First-principles data

Task: estimate the HSE06 on r2SCAN+rVV10 geometries result for an m-HfO₂ (100) slab in vacuum (P21/c, 6 cation layers) (with 1 × (3 O replaced by 2 N) on each face per 27 Å² cell) (remark: not checked against measurements; the k-mesh can miss a band edge).
Answer: IP (surface with the higher vacuum level) 6.06 eV, E_vac − E_VBM at the surface with the lower E_vac 5.94 eV, higher-vacuum-level-side electron affinity 2.60 eV, lower-vacuum-level-side electron affinity 2.48 eV and calculated bandgap energy (counting any surface states) 3.46 eV

Task: estimate the HSE06 on r2SCAN+rVV10 geometries result for an m-Hf₀.₅Zr₀.₅O₂ (100) slab in vacuum (P21/c, 6 cation layers) (Hf and Zr in alternate planes, with 2 H2O taken up on each face per 27 Å² cell) (remark: not checked against measurements; sensitive to the arrangement of H; the k-mesh can miss a band edge).
Answer: IP (average of both sides) 7.53 eV, electron affinity E_vac − EC (avg. of both sides) 2.04 eV and calculated bandgap energy (counting any surface states) 5.50 eV

Q: What does r2SCAN+rVV10 give for a slab model of the orthorhombic Pca21 ZrO₂ (011) surface (free-standing, 8 cation layers) (polar axis c, at +3% biaxial strain, with 1 × (OH⁻ added on the positive face and H⁺ added on the negative face) per 40 Å² cell) (remark: not checked against measurements; sensitive to the arrangement of H; the k-mesh can miss a band edge)?
A: The ionization energy at the positive polar face is 7.00 eV, the ionisation energy at the polarisation's negative face is 5.32 eV, the electron affinity (positive polarization face) is 3.51 eV, the Eea (negatively polarised face) is 1.83 eV and the calculated bandgap energy (counting any surface states) is 3.49 eV.